scalar-relativistic MP2 predicts that the isolated neutral Rb–Ru diatomic system (collision: head-on, energy: CM frame, electronic state: lowest found) (remark: not checked against measurements) has a distance of closest approach (at 1000 eV) of 0.654 Å and a distance of closest approach (at 3000 eV) of 0.4666 Å.

HSE06 ΔSCF gives a C atom (bonded to 1 H at 1.12 Å and 3 Si at 1.91 to 1.96 Å; bonded to the added H; 0.5 Å into the 4H-SiC from the interface at the C face (000-1) of 4H-SiC) at interstitial H (charge +1; at the interface at the C face (000-1) of 4H-SiC) in a stack of 4H-SiC with SiO$_2$ films on its polar faces (remark: atoms' shifts narrowly missed their lab check; one small model of the interface) a core-level C 1s binding-energy shift (relative to the mean line inside the 4H-SiC without the defect) of 2.09 eV.